Compound & Symmetry & Method & Density of electronic states at ε$_F$ [per eV per atom] \\
\hline
hexagonal calcium copper germanide (CaCuGe) & P6$_3$/mmc & DFT (r2SCAN) & 0.49 \\
tetragonal Hf$_2$FeIr intermetallic & P4/mmm & DFT (r2SCAN) & 0.44 \\
tetragonal manganese platinum silicide (Mn$_3$Pt$_{12}$Si) & P4/mmm & DFT (r2SCAN) & 0.70 \\
ScMg5In6 & Immm & DFT (r2SCAN) & 0.40 \\
monoclinic barium lanthanum antimonide (BaLa$_5$Sb$_6$) & C2/m & r2SCAN+rVV10 & 0.48 \\
tetragonal Au$_2$PtIn intermetallic & I-4m2 & DFT (r2SCAN) & 0.31 \\
TaMo3 & Cmmm & DFT (r2SCAN) & 0.47 \\
trigonal barium strontium zinc germanide (BaSrZn$_2$Ge$_2$) & P-3m1 & DFT (r2SCAN) & 0.18 \\
MnPt2 & I41/amd & DFT (r2SCAN) & 0.35 \\
tetragonal titanium tantalum silicide (TiTa$_2$Si$_2$) & P4/mbm & DFT (r2SCAN) & 0.23 \\
LaYSc2Se4 & P2/m & DFT (r2SCAN) & 0.59 \\
Sc2NiAg & P4/mmm & DFT (r2SCAN) & 0.72 \\